Simulation summary

PW91 gives ordered Mg0.5Zn0.5O (No. 123) an energy relative to the composition-weighted average of MgO and ZnO in their Fm-3m forms of -7.421 meV atom⁻¹.

PET-OMat-S (machine-learned potential) gives ordered Mg0.75Zn0.25O (No. 221) an energy relative to the composition-weighted average of MgO and ZnO in their Fm-3m forms of -5.332 meV atom⁻¹.